We ran DFT-HSE06 on Ru3Ni3Ge2Si (P-62m) (remark: doubtful: it includes the strain energy of another functional's geometry) and found that its heat of formation is -0.39 eV/atom.
When Ca2VO3 (No. 71) (-1.6% strain applied along the [010] axis) is calculated with vdW-DF-cx, the magnetic moment is 0.00 μB/atom.
We ran RPA@PBEsol on Heusler Co2MnTi (remark: doubtful: it includes the strain energy of another functional's geometry) and found that its heat of formation is -0.27 eV/atom.
When La3YO (No. 221) is calculated with DFT-PBEsol, the ρ × λ (directional average) is 13.68 10⁻¹⁶ Ω m², the Hill-averaged Poisson ratio is 0.261, the longitudinal acoustic velocity (polycrystalline average) is 3.939 km/s, the S-wave velocity of the polycrystalline material is 2.240 km/s and the Debye temperature from elastic constants is 248.9 K.